Relaxed structures from a DFT study of the aqueous equilibrium [Au(NH2OH)(H2O)]⁺ + NH2OH ⇌ [Au(NH2OH)2]⁺ + H2O; ligand, in any protonation state: hydroxylamine

They can include metastable forms and fragments. Learned potentials proposed many of the starting structures.

A dissolved species (1 Au, 6 H, 2 N and 2 O atoms, charge +1, singlet), relaxed in B3LYP-D4 in a continuum of water:
11
pbc="F F F"
Au -0.122 -0.065 0.078
N -1.39 0.383 -1.494
O -0.969 0.03 -2.804
H -2.322 -0.029 -1.347
H -1.53 1.4 -1.54
N 1.13 -0.524 1.66
O 1.962 0.509 2.166
H 0.598 -0.91 2.453
H 1.787 -1.258 1.37
H -0.557 -0.848 -2.725
H 1.413 1.313 2.182

A dissolved species (1 Au, 6 H, 2 N and 2 O atoms, charge +1, singlet), relaxed in B3LYP-D4 in a continuum of water:
11
pbc="F F F"
Au -0.053 0.064 0.091
N 0.335 1.825 -0.923
O -0.125 1.925 -2.263
H 1.35 1.962 -0.994
H -0.03 2.639 -0.408
N -0.451 -1.692 1.11
O 0.56 -2.2 1.969
H -1.26 -1.553 1.727
H -0.71 -2.445 0.458
H -1.019 1.541 -2.267
H 1.402 -2.067 1.499

A dissolved species (1 Au, 6 H, 2 N and 2 O atoms, charge +1, singlet), relaxed in B3LYP-D4 in a continuum of water:
11
pbc="F F F"
Au 0.116 -0.01 -0.036
N -0.492 -0.37 -1.981
O -0.737 0.756 -2.811
H -1.334 -0.96 -2.003
H 0.24 -0.894 -2.477
N 0.726 0.353 1.908
O 0.841 -0.763 2.78
H 0.115 1.042 2.366
H 1.668 0.764 1.901
H -1.203 1.404 -2.254
H 0.063 -1.321 2.605

A dissolved species (1 Au, 6 H, 2 N and 2 O atoms, charge +1, singlet), relaxed in B3LYP-D4 in a continuum of water:
11
pbc="F F F"
Au 0.209 -0.19 0.057
N -0.507 -1.979 0.805
O -1.551 -1.922 1.766
H -0.82 -2.598 0.045
H 0.252 -2.476 1.287
N 0.948 1.589 -0.69
O 0.142 2.123 -1.724
H 1.899 1.445 -1.057
H 1.015 2.285 0.065
H -2.16 -1.227 1.46
H 0.573 2.949 -2.015

A dissolved species with 12 outer waters (1 Au, 30 H, 2 N and 14 O atoms, charge +1, singlet), relaxed in B3LYP-D4 in a continuum of water:
47
pbc="F F F"
Au 0.549 -0.817 -0.663
N -0.567 -2.418 -0.014
O -1.745 -2.056 0.705
H -0.872 -3.011 -0.813
H -0.029 -3.009 0.652
N 1.573 0.873 -1.27
O 1.095 1.404 -2.495
H 2.582 0.708 -1.37
H 1.431 1.577 -0.518
H -2.158 -1.285 0.2
H 1.458 2.346 -2.559
O -1.584 0.814 -2.853
H -0.657 1.131 -2.739
H -2.04 1.506 -3.356
O 2.016 3.852 -2.582
H 2.103 4.17 -1.643
H 2.911 3.893 -2.952
O -0.31 -2.857 4.296
H -0.543 -1.969 3.937
H 0.317 -2.683 5.014
O -0.87 -0.51 2.883
H 0.083 -0.32 2.724
H -1.153 -1.077 2.131
O 0.793 -3.948 2.007
H 1.746 -3.776 2.019
H 0.457 -3.58 2.861
O 2.2 4.576 0.02
H 1.726 3.845 0.49
H 1.723 5.386 0.256
O 0.957 2.422 1.108
H -0.014 2.305 1.216
H 1.353 1.724 1.674
O -2.775 0.08 -0.442
H -2.357 0.339 -1.296
H -2.467 0.755 0.206
O -1.622 -3.764 -2.31
H -1.087 -4.482 -2.68
H -1.548 -3.025 -2.964
O -1.712 1.745 1.526
H -2.292 2.342 2.023
H -1.496 1.002 2.142
O -1.474 -1.661 -4.069
H -0.651 -1.669 -4.58
H -1.503 -0.768 -3.649
O 1.818 0.164 2.515
H 2.37 0.166 3.313
H 2.262 -0.44 1.898
